Calculated properties

| Formula | Space group | System | Functional | Result |
|---|---|---|---|---|
| GeIn2N4Zn | I-42m | Ni-for-In substitution | the study of a defect (r²SCAN, against HSE06's band edges) | defect's formation energy in mid-gap, under the growth that favours it 2.35 eV |
| CuAu-ordered In0.5Ga0.5Sb | - | O in an interstitial position | the study of a defect (r²SCAN+rVV10, against HSE06's band edges) | defect's formation energy in mid-gap, under the growth that favours it 1.99 eV; interstitial's formation energy in mid-gap, from its element -1.31 eV |
| ordered ZnSnSb0.5P1.5 | C2 | Cu in an interstitial position | the study of a defect (r²SCAN+rVV10, against HSE06's band edges) | defect's formation energy in mid-gap, under the growth that favours it 1.25 eV; interstitial's formation energy in mid-gap, from its element 1.25 eV |
| Ag2CdS2Se2Sn | C2 | N-for-S substitution | the study of a defect (r²SCAN+rVV10, against HSE06's band edges) | defect's formation energy in mid-gap, under the growth that favours it 3.43 eV |
| ordered Mg0.5Hg0.5SiP2 | I-4 | N in an interstitial position | the study of a defect (r²SCAN, against HSE06's band edges) | defect's formation energy in mid-gap, under the growth that favours it 3.18 eV; interstitial's formation energy in mid-gap, from its element 1.17 eV |
| Bi2Ca2O5 | P-1 | N-for-O substitution | the study of a defect (r²SCAN, against HSE06's band edges) | defect's formation energy in mid-gap, under the growth that favours it 3.12 eV |
| uzonite (tetraarsenic pentasulfide) | - | Cu in an interstitial position | the study of a defect (r²SCAN+rVV10, against HSE06's band edges) | defect's formation energy in mid-gap, under the growth that favours it 0.81 eV; interstitial's formation energy in mid-gap, from its element 0.24 eV |
| AsMgPSn | I2_12_12_1 | Fe in an interstitial position | the study of a defect (r²SCAN+rVV10, against HSE06's band edges) | defect's formation energy in mid-gap, under the growth that favours it 2.78 eV; interstitial's formation energy in mid-gap, from its element 1.67 eV |
| ordered Ge0.1875Si0.8125 | P1 | Hg-for-Ge substitution | the study of a defect (r²SCAN, against HSE06's band edges) | defect's formation energy in mid-gap, under the growth that favours it 2.26 eV |
| magnesium aluminum oxide spinel | - | vacant O site | the study of a defect (r²SCAN, against HSE06's band edges) | defect's formation energy in mid-gap, under the growth that favours it 1.03 eV |
| ordered CuGaTe1.5S0.5 | C2 | Co-for-Cu substitution | the study of a defect (r²SCAN+rVV10, against HSE06's band edges) | defect's formation energy in mid-gap, under the growth that favours it 0.36 eV |
| copper(I) tetracyanoborate | P-43m | Cl in an interstitial position | the study of a defect (r²SCAN, against HSE06's band edges) | defect's formation energy in mid-gap, under the growth that favours it 1.81 eV; interstitial's formation energy in mid-gap, from its element 0.61 eV |